Relaxed structures from a DFT study of S on O's site next to interstitial Zn in ZnO (P63mc)

They can include metastable forms and reference structures, such as a clean host or a free molecule. Learned potentials proposed many of the starting structures, and made any amorphous part.

A periodic cell (O69SZn71, charge +2), relaxed in HSE06:
141
Lattice="0 11.2562 -5.221 8.1234 -8.4421 -5.221 -8.1234 -8.4421 -5.221" pbc="T T T"
Zn -0.048 -5.602 -14.629
O 0 -9.434 -13.694
O 0.048 -3.816 -13.674
Zn 3.257 -1.864 -13.063
Zn -3.263 -1.825 -13.023
Zn 0.004 -1.842 -13.036
Zn 0.016 -7.676 -12.923
Zn -1.768 -4.611 -12.939
Zn 1.772 -4.63 -12.914
O 0.043 -12.922 -11.138
O -1.63 -10.294 -11.087
O 1.641 -10.247 -11.093
O -3.234 -7.485 -11.083
O 3.217 -7.468 -11.137
O -3.22 -1.899 -11.055
O -0.002 -1.903 -11.08
O 3.196 -1.938 -11.088
O 4.716 0.794 -11.141
O -4.753 0.874 -11.133
O -1.597 0.907 -11.075
O 1.606 0.918 -11.074
O 0.002 -7.516 -11.015
O -1.626 -4.694 -11.03
O 1.624 -4.71 -11.008
Zn -6.322 1.772 -10.66
Zn 0.271 -14.656 -10.509
Zn -1.662 -12.156 -10.454
Zn -4.845 -0.987 -10.459
Zn 6.333 1.462 -10.517
Zn -3.178 1.871 -10.453
Zn 3.198 1.88 -10.451
Zn 1.705 -12.079 -10.446
Zn -0.006 -9.409 -10.41
Zn -1.626 -6.572 -10.409
Zn 1.624 -6.583 -10.389
Zn -3.268 -3.758 -10.409
Zn 0 -3.751 -10.408
Zn 3.257 -3.773 -10.39
Zn 4.809 -1.063 -10.446
Zn -1.609 -0.951 -10.426
Zn 1.614 -0.949 -10.446
Zn 0.002 1.867 -10.439
O -1.618 -12.217 -8.473
O 1.623 -12.202 -8.473
O -3.217 -9.378 -8.478
O 3.234 -9.362 -8.484
O 4.847 -6.562 -8.528
O 6.475 -3.762 -8.486
O -6.474 -3.748 -8.486
O -4.888 -0.911 -8.485
O 1.629 -0.939 -8.469
O 4.875 -0.933 -8.47
O -6.611 1.934 -8.55
O -3.264 1.882 -8.471
O -0.001 1.873 -8.451
O 3.267 1.878 -8.471
O 6.577 1.861 -8.457
O -4.842 4.698 -8.472
O -1.619 4.701 -8.473
O 1.612 4.692 -8.467
O 0.004 -9.392 -8.447
O -4.864 -6.579 -8.448
O -1.618 -6.562 -8.444
O 1.622 -6.567 -8.429
O -3.253 -3.748 -8.44
O 0 -3.748 -8.444
O 3.248 -3.747 -8.426
O -1.624 -0.936 -8.446
O 4.8 4.726 -8.39
Zn -4.831 -10.325 -7.914
Zn 4.838 -10.336 -7.921
Zn -3.26 -1.866 -7.851
Zn -4.88 0.947 -7.881
Zn -0.008 3.756 -7.856
Zn -1.629 6.571 -7.851
Zn 1.625 6.565 -7.858
Zn -1.613 -10.331 -7.832
Zn 1.63 -10.314 -7.828
Zn -3.233 -7.511 -7.837
Zn -0.002 -7.515 -7.825
Zn 3.253 -7.499 -7.825
Zn -4.87 -4.7 -7.842
Zn -1.622 -4.685 -7.827
Zn 1.617 -4.689 -7.818
Zn 4.868 -4.71 -7.838
Zn -6.475 -1.898 -7.845
Zn 0.01 -1.873 -7.833
Zn 3.24 -1.87 -7.819
Zn 6.478 -1.906 -7.841
Zn -1.627 0.939 -7.838
Zn 1.629 0.93 -7.849
Zn 4.845 0.92 -7.819
Zn 3.187 3.734 -7.802
Zn -3.214 3.759 -7.847
O -3.229 -7.522 -5.855
O -4.886 -4.698 -5.854
O 4.841 -4.645 -5.853
O -3.275 -1.872 -5.87
O 1.643 0.937 -5.864
O -3.259 3.769 -5.872
O -0.001 3.773 -5.872
O -1.631 6.575 -5.858
O 1.651 6.554 -5.871
O -6.464 -7.521 -5.813
O -0.021 -7.522 -5.847
O 3.191 -7.503 -5.843
S 6.548 -7.533 -5.828
O -1.626 -4.685 -5.848
O 1.61 -4.685 -5.838
O 0.017 -1.875 -5.85
O 3.243 -1.838 -5.837
O -1.63 0.942 -5.842
O 3.255 3.734 -5.833
O 0.034 9.35 -5.815
Zn -3.249 -3.751 -5.254
Zn -1.629 -0.966 -5.298
Zn -3.276 1.895 -5.292
Zn 0.025 1.896 -5.302
Zn -4.801 -6.561 -5.226
Zn -1.618 -6.556 -5.234
Zn 1.567 -6.558 -5.228
Zn -0.01 -3.746 -5.221
Zn 3.211 -3.711 -5.245
Zn -4.863 -0.884 -5.246
Zn 1.615 -0.921 -5.211
Zn 4.881 -0.918 -5.236
Zn 3.255 1.866 -5.212
Zn -1.629 4.686 -5.25
Zn 1.633 4.681 -5.245
Zn 0.028 7.428 -5.232
Zn 4.658 -6.444 -5.122
O -3.256 -3.769 -3.272
O 3.246 -3.753 -3.26
O -1.635 -0.987 -3.305
O 0.041 1.911 -3.308
O -0.002 -3.747 -3.231
O 1.626 -0.933 -3.197
Zn -1.611 0.932 -2.928
Zn 0.003 3.792 -2.696
Zn -0.012 -1.881 -2.643
Zn 1.624 0.956 -2.638

A periodic cell (O69SZn71, charge +2), relaxed in DD-r2SCAN (23.1% exact exchange):
141
Lattice="0 11.1744 -5.1763 8.0644 -8.3808 -5.1763 -8.0644 -8.3808 -5.1763" pbc="T T T"
Zn -0.035 -5.567 -14.536
O -0.002 -9.362 -13.576
O 0.047 -3.794 -13.558
Zn 3.228 -1.852 -12.951
Zn -3.238 -1.813 -12.909
Zn 0.002 -1.839 -12.923
Zn 0.02 -7.615 -12.811
Zn -1.747 -4.583 -12.833
Zn 1.755 -4.604 -12.8
O 0.039 -12.816 -11.045
O -1.621 -10.214 -10.991
O 1.627 -10.166 -10.997
O -3.211 -7.425 -10.983
O 3.189 -7.409 -11.042
O -3.192 -1.89 -10.955
O -0.004 -1.893 -10.982
O 3.166 -1.927 -10.991
O 4.67 0.786 -11.046
O -4.703 0.859 -11.039
O -1.581 0.896 -10.976
O 1.59 0.91 -10.976
O 0 -7.459 -10.915
O -1.613 -4.662 -10.934
O 1.608 -4.678 -10.907
Zn -6.261 1.749 -10.57
Zn 0.261 -14.535 -10.408
Zn -1.655 -12.062 -10.365
Zn 1.69 -11.983 -10.356
Zn 4.765 -1.057 -10.354
Zn -4.806 -0.986 -10.368
Zn 1.598 -0.943 -10.355
Zn 6.273 1.451 -10.416
Zn -3.148 1.856 -10.359
Zn 3.17 1.868 -10.361
Zn -0.009 -9.339 -10.319
Zn -1.613 -6.522 -10.313
Zn 1.609 -6.536 -10.291
Zn -3.243 -3.736 -10.318
Zn -0.002 -3.726 -10.313
Zn 3.228 -3.747 -10.296
Zn -1.596 -0.947 -10.33
Zn 0.001 1.853 -10.343
O 4.803 -6.51 -8.458
O -6.558 1.917 -8.477
O -1.606 -12.132 -8.4
O 1.606 -12.115 -8.399
O -3.19 -9.309 -8.403
O 0.002 -9.324 -8.371
O 3.205 -9.291 -8.409
O -4.833 -6.534 -8.365
O -1.609 -6.512 -8.363
O -6.429 -3.719 -8.412
O -3.232 -3.721 -8.363
O -0.003 -3.718 -8.363
O 6.423 -3.731 -8.413
O -4.854 -0.903 -8.41
O -1.613 -0.929 -8.365
O 1.616 -0.93 -8.392
O 4.838 -0.92 -8.395
O -3.241 1.869 -8.393
O -0.002 1.859 -8.37
O 3.245 1.865 -8.396
O 6.534 1.851 -8.387
O -4.813 4.663 -8.397
O -1.61 4.67 -8.397
O 1.599 4.659 -8.39
O 1.606 -6.518 -8.347
O 3.22 -3.715 -8.346
O 4.765 4.69 -8.31
Zn 4.798 -10.26 -7.853
Zn -4.792 -10.251 -7.849
Zn -1.6 -10.26 -7.762
Zn 1.616 -10.242 -7.759
Zn -3.211 -7.457 -7.765
Zn -0.006 -7.463 -7.752
Zn 3.227 -7.443 -7.754
Zn -4.839 -4.666 -7.775
Zn 4.829 -4.674 -7.769
Zn -1.613 -4.649 -7.755
Zn -6.43 -1.882 -7.778
Zn -3.24 -1.852 -7.783
Zn 0.01 -1.857 -7.76
Zn 6.429 -1.889 -7.775
Zn -4.854 0.945 -7.817
Zn -1.618 0.933 -7.764
Zn 1.62 0.925 -7.779
Zn 4.818 0.922 -7.75
Zn -3.195 3.735 -7.781
Zn -0.011 3.731 -7.787
Zn -1.623 6.527 -7.782
Zn 1.612 6.519 -7.79
Zn 1.601 -4.653 -7.745
Zn 3.216 -1.85 -7.746
Zn 3.162 3.707 -7.732
O -3.211 -7.469 -5.799
O -0.028 -7.469 -5.789
S 6.488 -7.471 -5.785
O 3.159 -7.447 -5.788
O -4.859 -4.667 -5.801
O -1.618 -4.648 -5.791
O 1.592 -4.649 -5.78
O 4.8 -4.605 -5.8
O -3.257 -1.859 -5.816
O 0.017 -1.859 -5.792
O 3.217 -1.818 -5.779
O -1.62 0.937 -5.782
O 1.63 0.931 -5.808
O -3.239 3.748 -5.82
O 3.228 3.707 -5.776
O -0.004 3.751 -5.818
O -1.622 6.535 -5.804
O 1.637 6.511 -5.818
O -6.433 -7.473 -5.746
O 0.032 9.297 -5.749
Zn -1.621 -0.961 -5.253
Zn -3.258 1.886 -5.251
Zn 0.025 1.886 -5.258
Zn -4.775 -6.516 -5.18
Zn -1.613 -6.506 -5.187
Zn 1.548 -6.509 -5.181
Zn -3.233 -3.724 -5.209
Zn -0.015 -3.716 -5.169
Zn 3.182 -3.678 -5.2
Zn -4.83 -0.871 -5.2
Zn 1.599 -0.91 -5.154
Zn 4.845 -0.906 -5.19
Zn 3.229 1.852 -5.16
Zn -1.622 4.658 -5.206
Zn 1.619 4.65 -5.2
Zn 0.026 7.38 -5.187
Zn 4.612 -6.389 -5.071
O -1.627 -0.982 -3.274
O 0.04 1.901 -3.278
O -3.238 -3.742 -3.242
O -0.004 -3.715 -3.193
O 3.223 -3.728 -3.23
O 1.613 -0.925 -3.154
Zn -1.606 0.929 -2.916
Zn -0.002 3.769 -2.674
Zn -0.018 -1.862 -2.609
Zn 1.605 0.952 -2.603
